{"formula": "gas-phase reaction GeCl3(StBu) → GeCl3 + StBu", "xc": "a collision-limit estimate on ωB97M-V//PBE0-D3(BJ)", "remark": "not checked against measurements", "common logarithm of an upper bound on the high-pressure-limit rate constant in s⁻¹ at 200 °C": -13.2, "common logarithm of an upper bound on the high-pressure-limit rate constant in s⁻¹ at 300 °C": -7.5, "common logarithm of an upper bound on the high-pressure-limit rate constant in s⁻¹ at 400 °C": -3.5}
{"formula": "gas-phase dissociation Ru(MeCp) → Ru + MeCp", "xc": "r²SCAN-D4//ωB97X-D3(BJ)", "remark": "not checked against measurements; an atom's spin-orbit lowering may be too small", "bond dissociation energy at 0 K [eV]": 3.07}
{"formula": "the reaction CNH* → NH* + C* on Al/Rh-terminated RhAl(110)", "xc": "r²SCAN+rVV10//rev-vdW-DF2", "remark": "not checked against measurements", "surface reaction energy ΔE, each adsorbate in its own cell [eV]": 0.67}
{"formula": "Pt3Sb2", "sg": "Ibam", "case": "r2SCAN structure, axes c < a < b", "xc": "r2SCAN", "G/A (ballistic) across (001) [×10¹⁵ S/m²]": 0.336, "G/A (ballistic) across (100) [×10¹⁵ S/m²]": 0.276, "G/A (ballistic) across (010) [×10¹⁵ S/m²]": 0.310, "G/A (ballistic) across (110) [×10¹⁵ S/m²]": 0.308, "G/A (ballistic) across (101) [×10¹⁵ S/m²]": 0.316, "G/A (ballistic) across (011) [×10¹⁵ S/m²]": 0.339}
{"formula": "amorphous SiO2 slab terminated with OH at an areal density of 4.1 nm⁻²", "case": "etch step (*O)2Si(OH)2 + H2O(g) → (*O)Si(OH)3 + *OH (H2O breaking the Si-O back bond; once the site has reacted with 1 H2O), at the Si that starts bonded to O at 1.61, O at 1.63, O at 1.63 and O at 1.63 Å, whose 1.63 Å bond breaks, 1.45 nm² cell", "xc": "r²SCAN+rVV10", "remark": "one patch of a glass that a learned potential made; one site of one small amorphous model; the surface is metastable, as it has a lower form", "E_HOMO (slab, before reaction, vs. vacuum) [eV]": -8.05, "lowest unoccupied level of the slab relative to the vacuum level before reaction [eV]": -1.75, "change in the slab's outward dipole per simulation cell from the unreacted surface to the products before desorption [e Å]": 0.07}
{"formula": "gaseous CoI(CO)⁻", "case": "anion of: carbonyliodocobalt", "xc": "ωB97M-V//ωB97X-D3(BJ)", "remark": "spin-contaminated", "spin multiplicity of the ground state": 2}
{"formula": "Σ9 (111)/(-1-15)[1-10] asymmetric tilt grain boundary in bcc W", "xc": "r2SCAN", "site-to-nucleus distance of the largest interstitial site [angstrom]": 2.24}
{"formula": "Ti(cyclo[CCHCHCHCH]) adsorbed on Si-terminated C54-TiSi2(111) precovered with 2.2 Ti(Cp) per nm²", "case": "1.82 nm² cell", "xc": "optB88-vdW//rev-vdW-DF2", "remark": "the same calculation in rev-vdW-DF2 missed its lab check on clean surfaces", "formation energy E_f with respect to solid titanium and gaseous CH4 and H2 [eV]": 4.67}